* Ca3FeN3 (P63/m), +0.5% biaxial strain in the (0001) plane: GGA-PBEsol magnetic moment 0.00 μ_B/atom
* Co$_{5}$Mn$_{12}$Gd$_{2}$ (R$\bar{3}$m): PBE+U magnetic moment 0.22 μ_B/atom
* CaMnAsBi (I4/mmm), biaxially strained by +4.5% in the (001) plane, cell otherwise fixed: HSE03 magnetic moment 0.00 μ_B/atom
* FeO (Fm$\bar{3}$m), +1.5% [111] uniaxial strain: r²SCAN magnetic moment 2.00 μ_B/atom
* VW$_{3}$S$_{5}$Se$_{3}$ (P3m1), +2% isotropic strain within the (0001) plane: GGA-PBEsol magnetic moment 0.06 μ_B/atom
* Al$_{2}$GaMn$_{2}$Si (P4mm): GGA-PBEsol magnetic moment 0.62 μ_B/atom
* Ba2Co5Si4 (Cmce): GGA-PBE magnetic moment 0.00 μ_B/atom
* RuHfSr$_{2}$O$_{6}$ (I4/m): SCAN magnetic moment 0.00 μ_B/atom
* NiPS$_{3}$ (C2/m), -1% isotropic strain within the (001) plane: r²SCAN magnetic moment 0.00 μ_B/atom
* HgNiF$_{3}$ (Pm$\bar{3}$m): r²SCAN magnetic moment 0.50 μ_B/atom
* TaCrO$_{4}$ (I4$_{1}$md): vdW-DF-C09 magnetic moment 0.50 μ_B/atom
* FeScTe$_{3}$ (Pm$\bar{3}$m): LDA (remark: doubtful) magnetic moment 0.27 μ_B/atom
* WTi (P4/mmm): AM05 (remark: doubtful) magnetic moment 0.00 μ_B/atom
* CoCrBr$_{4}$ (Cmmm), under an applied pressure of 2 GPa: r²SCAN magnetic moment 0.17 μ_B/atom
* Fe3CoB4 (Pm), +3% uniaxial strain along [010], other dimensions held: GGA-PBE magnetic moment 0.43 μ_B/atom
* CrCuBaYO$_{5}$ (P4mm): LDA+U magnetic moment 0.36 μ_B/atom
* MgMnSeTe (Pmm2): MS2 magnetic moment 0.00 μ_B/atom
* SnFeMn (P6$_{3}$/mmc): LDA magnetic moment 1.24 μ_B/atom
* B2 RuV (Pm$\bar{3}$m): LDA magnetic moment 0.00 μ_B/atom
* FeRuCS (Pmn2$_{1}$): GGA-PBE magnetic moment 0.17 μ_B/atom
* TiRuSrBaO$_{6}$ (P4$_{2}$/mmc): GGA-PBEsol (remark: doubtful) magnetic moment 0.02 μ_B/atom
* Mg2GeCoO4 (R3m): AM05 magnetic moment 0.38 μ_B/atom
* MnKS$_{2}$ (C2/c), +0.8% [100] uniaxial strain: GGA-PBEsol magnetic moment 0.50 μ_B/atom
* CoRh (P3m1): GGA-PBE (remark: not the ground state) magnetic moment 0.91 μ_B/atom
* Ni$_{3}$Co$_{14}$YSr (R3m): GGA-PBE magnetic moment 1.20 μ_B/atom
* GaVCGe (P3m1): GGA-PBEsol magnetic moment 0.21 μ_B/atom
* TiFeSb (F-43m): AM05 magnetic moment 0.31 μ_B/atom
* CoPbH3 (Cmcm): rev-vdW-DF2 (remark: doubtful) magnetic moment 0.05 μ_B/atom
* V2Te3 (R-3), +1% biaxial strain in the (0001) plane: GGA-PBE magnetic moment 0.81 μ_B/atom
* IrCo2Ni (P3m1): GGA-PBEsol magnetic moment 1.05 μ_B/atom
* TaTiO$_{4}$ (P$\bar{4}$m2), under an applied pressure of 4.5 GPa: rSCAN magnetic moment 0.16 μ_B/atom
* Ga$_{3}$CoBa$_{2}$O$_{8}$ (P2$_{1}$): PBE+U magnetic moment 0.00 μ_B/atom